First-principles data

GGA-PBEsol predicts that marcasite-type RuAs2 (Pnnm) (+2% biaxial strain in the (001) plane) has a longest distance from Ru to its first shell of neighbours of 2.492 Å and a strain normal to the (001) plane of -0.991 %.